Simulation summary

orthorhombic Mg₆Ir₅In in Cmmm, orthorhombic by r2SCAN => spectral width of the indefinite-permittivity range 0.00 eV, mean interband ε″ (800–2500 nm) 47
rhombohedral Na₃Cr₃SiSe₈ in R3̄m, rhombohedral by HSE06 => theoretical min. direct gap 1.27 eV
monoclinic MnAu₆In in C2/m, monoclinic by r2SCAN => Mn 3d partial density of states at the Fermi level per eV per Mn atom 0.30, Au 5d partial density of states at the Fermi level per eV per Au atom 0.082, In 5s partial density of states at the Fermi level per eV per In atom 0.15, In 5p partial density of states at the Fermi level per eV per In atom 0.43
tetragonal ordered Hf₀.₅Zr₀.₅FeIrAl in P4̄m2, tetragonal by r2SCAN => K_0 211 GPa